Computed values

[r2SCAN+rVV10] fluorinated wurtzite ZnO(0001), with 5.6 bridging F per nm², after replacing 1.8 O per nm² by 2 F each, 1.08 nm² cell (remark: a rebuilt layer, which a real surface needn't reach; the polar slab has an unscreened field): Q_Bader (mean, before modification) of surface Zn that ends up bonded to 1 added F = 1.33 e, q_Zn from Bader analysis, averaged over surface Zn with 1 bonded added F, after modification = 1.38 e, mean interatomic distance prior to modification along the retained back-bonds to F and O neighbours, for surface Zn later bound to 1 newly introduced F = 2.020 Å, bond distance averaged over the intact back bonds from surface Zn carrying 1 added F to its F and O neighbors, after modification = 2.022 Å
[r2SCAN+rVV10] (0001)-oriented GaN with OH (θ = 0.75) and H2O (θ = 0.25) preadsorbed on separate top Ga atoms, plus HCl adsorbed at an areal density of 5.7 × 10¹⁴ cm⁻², in-plane supercell area: 1.05 nm2 (remark: a rebuilt layer, which a real surface needn't reach; the polar slab has an unscreened field; the starting surface has a lower form): Q_Bader (mean, before modification) of surface N that ends up bonded to 1 added H = -1.66 e, q_N from Bader analysis, averaged over surface N with 1 bonded added H, after modification = -1.53 e, mean d(N–Ga) of intact back bonds, pre-modification, surface N receiving 1 added H = 1.939 Å, post-modification average N–Ga back-bond distance (unbroken bonds) at surface N sites with 1 added H = 1.929 Å
[r2SCAN+rVV10] initially clean a-InGaZnO4 after O → 2 F exchange at 3.4 O sites per nm², in-plane supercell area: 1.16 nm2 (remark: a rebuilt layer, which a real surface needn't reach; one patch of a glass that a learned potential made): Q_Bader (mean, before modification) of surface Ga that ends up bonded to 1 added F = 1.92 e, q_Ga from Bader analysis, averaged over surface Ga with 1 bonded added F, after modification = 1.99 e, mean d(Ga–O) of intact back bonds, pre-modification, surface Ga receiving 1 added F = 1.878 Å, post-modification average Ga–O back-bond distance (unbroken bonds) at surface Ga sites with 1 added F = 1.843 Å
[r2SCAN+rVV10] hydroxylated monoclinic HfO2(001), with 7.6 bridging OH per nm², after replacing 7.6 OH per nm² by F, in-plane supercell area: 1.05 nm2: Q_Bader (mean, before modification) of surface Hf that ends up bonded to 2 added F = 2.71 e, q_Hf from Bader analysis, averaged over surface Hf with 2 bonded added F, after modification = 2.74 e, mean d(Hf–O) of intact back bonds, pre-modification, surface Hf receiving 2 added F = 2.134 Å, post-modification average Hf–O back-bond distance (unbroken bonds) at surface Hf sites with 2 added F = 2.106 Å
[r2SCAN+rVV10] a rearranged form of amorphous SiO2 with OH, after adsorbing 4.1 HF per nm², 1.45 nm² cell (remark: a rebuilt layer, which a real surface needn't reach; one patch of a glass that a learned potential made): Q_Bader (mean, before modification) of surface Si that ends up bonded to 1 added F = 3.35 e, q_Si from Bader analysis, averaged over surface Si with 1 bonded added F, after modification = 3.36 e, mean d(Si–O) of intact back bonds, pre-modification, surface Si receiving 1 added F = 1.630 Å, post-modification average Si–O back-bond distance (unbroken bonds) at surface Si sites with 1 added F = 1.612 Å
[r2SCAN+rVV10] InP(110) slab with 2.0 HCl per nm² adsorbed on its originally bare surface, in-plane supercell area: 1.47 nm2: Q_Bader (mean, before modification) of surface P that ends up bonded to 1 added H = -0.82 e, q_P from Bader analysis, averaged over surface P with 1 bonded added H, after modification = -0.14 e, mean d(P–In) of intact back bonds, pre-modification, surface P receiving 1 added H = 2.528 Å, post-modification average P–In back-bond distance (unbroken bonds) at surface P sites with 1 added H = 2.563 Å
[r2SCAN+rVV10] anatase TiO2(101) with 0.9 HBr per nm² adsorbed on the clean surface, in-plane supercell area: 1.16 nm2: Q_Bader (mean, before modification) of surface O that ends up bonded to 1 added H = -1.04 e, q_O from Bader analysis, averaged over surface O with 1 bonded added H, after modification = -1.24 e, mean d(O–Ti) of intact back bonds, pre-modification, surface O receiving 1 added H = 1.829 Å, post-modification average O–Ti back-bond distance (unbroken bonds) at surface O sites with 1 added H = 2.008 Å
[r2SCAN+rVV10] AlN(10-10), with one OH on each top Al and one H on each top N, after adsorbing 8.6 HCl per nm², in-plane supercell area: 0.93 nm2 (remark: a rebuilt layer, which a real surface needn't reach; the starting surface has a lower form): pre-modification mean Bader charge, lifted surface O bonded to 2 added H = -1.45 e, average Bader charge after modification on lifted surface O bonded to 2 added H = -1.24 e
[r2SCAN+rVV10] Si(110), each top Si atom capped by one H, after adsorption of 4.8 HF nm⁻², in-plane supercell area: 1.25 nm2 (remark: a rebuilt layer, which a real surface needn't reach): Q_Bader (mean, before modification) of surface Si that ends up bonded to 1 added H = -0.01 e, q_Si from Bader analysis, averaged over surface Si with 1 bonded added H, after modification = 0.71 e, mean interatomic distance, prior to modification, along the Si–Si back bonds that stay intact, for surface Si binding 1 added H = 2.353 Å, mean Si–Si back-bond length after modification, intact back bonds of surface Si bonded to 1 added H = 2.340 Å
[r2SCAN+rVV10] S/Al(110) with 2.2 S atoms nm⁻² adsorbed on the originally clean surface, in-plane supercell area: 0.90 nm2: Q_Bader (mean, before modification) of surface Al that ends up bonded to 1 added S = -0.02 e, q_Al from Bader analysis, averaged over surface Al with 1 bonded added S, after modification = 0.44 e, mean interatomic distance, prior to modification, along the Al–Al back bonds that stay intact, for surface Al binding 1 added S = 2.801 Å, mean Al–Al back-bond length after modification, intact back bonds of surface Al bonded to 1 added S = 2.849 Å
[r2SCAN+rVV10] F-containing amorphous Al2O3 (restructured, HF uptake of 0.9 molecules nm⁻²), in-plane supercell area: 1.11 nm2 (remark: a rebuilt layer, which a real surface needn't reach; one patch of a glass that a learned potential made): Q_Bader (mean, before modification) of surface O that ends up bonded to 1 added H = -1.71 e, q_O from Bader analysis, averaged over surface O with 1 bonded added H, after modification = -1.52 e, mean d(O–Al) of intact back bonds, pre-modification, surface O receiving 1 added H = 1.833 Å, post-modification average O–Al back-bond distance (unbroken bonds) at surface O sites with 1 added H = 1.829 Å
[r2SCAN+rVV10] F/Cu(111) with 13.7 F atoms nm⁻² adsorbed on the originally clean surface, in-plane supercell area: 0.66 nm2 (remark: a rebuilt layer, which a real surface needn't reach): Q_Bader (mean, before modification) of surface Cu that ends up bonded to 1 added F = -0.02 e, q_Cu from Bader analysis, averaged over surface Cu with 1 bonded added F, after modification = 0.26 e, mean interatomic distance, prior to modification, along the Cu–Cu back bonds that stay intact, for surface Cu binding 1 added F = 2.513 Å, mean Cu–Cu back-bond length after modification, intact back bonds of surface Cu bonded to 1 added F = 2.520 Å
[r2SCAN+rVV10] 4H-SiC(0001), with one H on each top Si atom, after adsorbing 6.1 HF per nm², in-plane supercell area: 0.98 nm2 (remark: a rebuilt layer, which a real surface needn't reach; on the hexagonally stacked one of this polytype's two terraces): Q_Bader (mean, before modification) of surface Si that ends up bonded to 1 added H = 2.89 e, q_Si from Bader analysis, averaged over surface Si with 1 bonded added H, after modification = 2.87 e, mean d(Si–C) of intact back bonds, pre-modification, surface Si receiving 1 added H = 1.885 Å, post-modification average Si–C back-bond distance (unbroken bonds) at surface Si sites with 1 added H = 1.867 Å
[r2SCAN+rVV10] (010)-oriented α-phase MoO3 (initially adsorbate-free) with 2 F substituted per O removed, at 10.8 O removed per nm², in-plane supercell area: 1.29 nm2 (remark: a rebuilt layer, which a real surface needn't reach; the slab may be too thin): pre-modification mean Bader charge, lifted surface Mo bonded to 5 added F = 2.80 e, average Bader charge after modification on lifted surface Mo bonded to 5 added F = 3.04 e
[r2SCAN+rVV10] initially clean RuAl(110) after adsorption of 16.0 H atoms per nm², in-plane supercell area: 1.00 nm2 (remark: r2SCAN+rVV10's magnetism here may be an artefact): Q_Bader (mean, before modification) of surface Ru that ends up bonded to 3 added H = -1.83 e, q_Ru from Bader analysis, averaged over surface Ru with 3 bonded added H, after modification = -1.26 e, mean d(Ru–Al) of intact back bonds, pre-modification, surface Ru receiving 3 added H = 2.577 Å, post-modification average Ru–Al back-bond distance (unbroken bonds) at surface Ru sites with 3 added H = 2.599 Å
[r2SCAN+rVV10] initially clean NiSi(010) (Pnma setting, b the shortest axis) after adsorption of 28.3 H/nm², in-plane supercell area: 1.13 nm2 (remark: a rebuilt layer, which a real surface needn't reach; the starting surface has a lower form): pre-modification mean Bader charge, lifted surface Si bonded to 4 added H = 0.29 e, average Bader charge after modification on lifted surface Si bonded to 4 added H = 2.41 e, mean intact Si–Ni back-bond length prior to modification for a raised surface Si atom that binds 4 added H = 2.307 Å, mean bond length after surface treatment for the retained back bonds to nickel of a lifted surface silicon atom binding 4 added H = 2.346 Å
[r2SCAN+rVV10] initially bare Si0.5Ge0.5(100), with buckled dimers (p(2×2)), after adsorbing 0.8 HF per nm², 1.23 nm² cell (remark: one random arrangement of the alloy): Q_Bader (mean, before modification) of surface Ge that ends up bonded to 1 added H = 0.02 e, q_Ge from Bader analysis, averaged over surface Ge with 1 bonded added H, after modification = 0.16 e, mean length of the intact back bonds to Ge, Si before the modification (surface Ge bonded to 1 H of the added atoms) = 2.486 Å, mean length of the intact back bonds to Ge, Si after the modification (surface Ge bonded to 1 H of the added atoms) = 2.438 Å
[r2SCAN+rVV10] reconstructed, F-bearing fluorinated monoclinic ZrO2(-111) after substitution of F for O (2.3 O sites per nm², 2 F per site), in-plane supercell area: 1.33 nm2 (remark: a rebuilt layer, which a real surface needn't reach): pre-modification mean Bader charge, lifted surface Zr bonded to 3 added F = 2.78 e, average Bader charge after modification on lifted surface Zr bonded to 3 added F = 2.88 e, mean length of the intact back bonds to F before the modification (lifted surface Zr bonded to 3 F of the added atoms) = 2.151 Å, mean length of the intact back bonds to F after the modification (lifted surface Zr bonded to 3 F of the added atoms) = 2.109 Å
[r2SCAN+rVV10] H/Ni(111) with 9.6 H atoms nm⁻² adsorbed on the originally clean surface, in-plane supercell area: 0.62 nm2 (remark: its electronic state is in doubt): Q_Bader (mean, before modification) of surface Ni that ends up bonded to 2 added H = -0.04 e, q_Ni from Bader analysis, averaged over surface Ni with 2 bonded added H, after modification = 0.12 e, mean interatomic distance, prior to modification, along the Ni–Ni back bonds that stay intact, for surface Ni binding 2 added H = 2.446 Å, mean Ni–Ni back-bond length after modification, intact back bonds of surface Ni bonded to 2 added H = 2.457 Å
[r2SCAN+rVV10] Cl/Pt(111) with 15.0 Cl atoms nm⁻² adsorbed on the originally clean surface, in-plane supercell area: 0.80 nm2 (remark: a rebuilt layer, which a real surface needn't reach; r2SCAN+rVV10's magnetism here may be an artefact): pre-modification mean Bader charge, lifted surface Pt bonded to 4 added Cl = -0.06 e, average Bader charge after modification on lifted surface Pt bonded to 4 added Cl = 0.70 e
[r2SCAN+rVV10] hydroxylated bixbyite Y2O3(111), with 3.1 bridging OH per nm², after adsorbing 0.5 HF per nm², 1.94 nm² cell: Q_Bader (mean, before modification) of surface Y that ends up bonded to 1 added F = 2.21 e, q_Y from Bader analysis, averaged over surface Y with 1 bonded added F, after modification = 2.25 e, mean d(Y–O) of intact back bonds, pre-modification, surface Y receiving 1 added F = 2.345 Å, post-modification average Y–O back-bond distance (unbroken bonds) at surface Y sites with 1 added F = 2.424 Å
[r2SCAN+rVV10] N/Mo(110) with 14.3 N atoms nm⁻² adsorbed on the originally clean surface, in-plane supercell area: 0.84 nm2 (remark: a rebuilt layer, which a real surface needn't reach): pre-modification mean Bader charge, lifted surface Mo bonded to 3 added N = -0.07 e, average Bader charge after modification on lifted surface Mo bonded to 3 added N = 1.45 e, mean Mo–Mo back-bond length before modification (intact bonds, lifted surface Mo bonded to 3 added N) = 2.724 Å, average length of the intact Mo–Mo back bonds after surface modification, for a lifted surface Mo bonded to 3 added N = 2.819 Å
[r2SCAN+rVV10] ML-MoS2 with a substitutional F density of 2.9 nm⁻² on S sites, in-plane supercell area: 1.40 nm2: Q_Bader (mean, before modification) of surface Mo that ends up bonded to 1 added F = 1.33 e, q_Mo from Bader analysis, averaged over surface Mo with 1 bonded added F, after modification = 1.36 e, mean d(Mo–S) of intact back bonds, pre-modification, surface Mo receiving 1 added F = 2.403 Å, post-modification average Mo–S back-bond distance (unbroken bonds) at surface Mo sites with 1 added F = 2.400 Å
[r2SCAN+rVV10] O-adsorbed cubic TaN(100) (θ = 15.6 O/nm², initially adsorbate-free surface), in-plane supercell area: 0.77 nm2 (remark: a rebuilt layer, which a real surface needn't reach; r2SCAN+rVV10's magnetism here may be an artefact; the slab may be too thin; the starting surface has a lower form): Q_Bader (mean, before modification) of surface Ta that ends up bonded to 3 added O = 1.90 e, q_Ta from Bader analysis, averaged over surface Ta with 3 bonded added O, after modification = 2.62 e, mean d(Ta–N) of intact back bonds, pre-modification, surface Ta receiving 3 added O = 2.219 Å, post-modification average Ta–N back-bond distance (unbroken bonds) at surface Ta sites with 3 added O = 2.268 Å